{"formula": "BaRh2Sb", "sg": "R-3m", "xc": "PBEsol", "theoretical band gap [eV]": 0.00}
{"formula": "RbKCaH4", "sg": "I4mm", "case": "(100) surface, 4.4 Å film", "xc": "r²SCAN", "theoretical band gap [eV]": 3.84}
{"formula": "W3MoC4", "case": "(100) film, about 7 Å thick ({11-20} on the underlying hexagonal axes), with V for the outermost Mo", "xc": "PBEsol", "theoretical band gap [eV]": 0.00}
{"formula": "HfTaV2S8", "sg": "P2/m", "xc": "HSE06+D3(BJ)", "theoretical band gap [eV]": 0.00}
{"formula": "(100) SrMg2InSn surface", "sg": "I4mm", "case": "slab thickness = 11.7 Å", "xc": "HSE06", "theoretical band gap [eV]": 0.00}
{"formula": "NbS2H", "sg": "R3m", "case": "two-dimensional crystal, 1L nanosheet", "xc": "LDA", "theoretical band gap [eV]": 2.32}
{"formula": "Ga2Se5", "sg": "I4/m", "xc": "LC-ωPBE", "theoretical band gap [eV]": 6.61}
{"formula": "(110) Co3Pt4Cu surface", "sg": "P4/mmm", "case": "slab thickness = 3.8 Å", "xc": "HSE06", "theoretical band gap [eV]": 0.00}
{"formula": "CeRhPb", "sg": "P-62m", "xc": "PBEsol", "theoretical band gap [eV]": 0.00}
{"formula": "NaAgIn2Te4", "sg": "I-42m", "xc": "PBEsol0", "theoretical band gap [eV]": 1.57}
{"formula": "Hf3ZrMo4Si4", "sg": "Pm", "xc": "HSE06", "theoretical band gap [eV]": 0.00}
{"formula": "MgAgBi", "sg": "P4/nmm", "xc": "HSE06", "theoretical band gap [eV]": 0.00}